At the DFT-r2SCAN level, intermetallic ZrNbSn [I4/mmm, #139] (biaxial ε$_{∥}$ = +1%, (110) plane) (remark: without LO-TO splitting) shows a highest Γ-point phonon frequency of 234 1/cm.